Task: estimate the r2SCAN+rVV10 result for the reaction NH2* + aniline → NHPh* + NH3 (surface group's replacement) on Si(100)-(2×1):NH2,H (1 NH2 + 1 H per dimer, all NH2 on one side of the row) (calculated in a cell of 1.18 square nanometers).
Answer: outward dipole moment of the cell at the transition state relative to the unreacted surface -0.02 e Å, Hirshfeld charge Q_Hirsh (reacting Si, TS) 0.18 e, Hirshfeld charge Q_Hirsh (reacting H, TS) 0.08 e and outward dipole moment change Δμ per cell after the reaction step, relative to the surface before it, excluding any gas-phase product 0.00 e Å